First-principles data

orthorhombic copper germanate | r2SCAN (remark: not the ground state) | largest atomic spin magnetic moment: 0.713 μB